Calculated properties

At the r2SCAN level, YP₅O₁₄ (yttrium ultraphosphate) [C2/c] shows a mean phonon frequency ⟨ω⟩ for Y atoms of 185 cm^-1, a mean phonon frequency ⟨ω⟩ for P atoms of 641 cm^-1 and a mean phonon frequency ⟨ω⟩ for O atoms of 536 cm^-1.
At the HSE06 + SOC level, hole transport in LiSi₂N₃ [Cmc2₁] shows a Seebeck coefficient S at T = 600 K and doping concentration 1e+18 cm⁻³ of 762 μV K⁻¹, a Seebeck coefficient S at T = 600 K and doping concentration 1e+19 cm⁻³ of 564 μV K⁻¹, a Seebeck coefficient S at T = 600 K and doping concentration 1e+20 cm⁻³ of 366 μV K⁻¹ and a Seebeck coefficient S at T = 600 K and doping concentration 1e+21 cm⁻³ of 173 μV K⁻¹.